First-principles data

compound; symmetry; case; theory; remark; magnetic moment per atom [μB/atom]; measured
orthorhombic Fe5Co4Si3; Imm2; -; r²SCAN; -; 1.34; -
U2Ni3Al; P63/mmc; +2.4% uniaxial strain along [11-20]; PBEsol+SOC; doubtful; 0.24; -
trigonal RuCo2NiAl2; P3m1; -; PBEsol; -; 0.30; -
orthorhombic HoSCl; Pmmn; -; rev-vdW-DF2; -; 1.33; -
orthorhombic Ir2Co3PtAl2; Pmmm; -; PBEsol; -; 0.59; -
monoclinic TiCo5; Cm; +1.5% biaxial strain in the (010) plane; LDA; -; 0.79; -
orthorhombic SrRuO3; Imma; -; vdW-DF-C09; -; 0.35; SrRuO3 (orthorhombic perovskite, Pnma): saturation moment per atom 0.28 μB
hexagonal FeO; P6_3/mmc; spins up-up-down; LDA+U; -; 0.67; -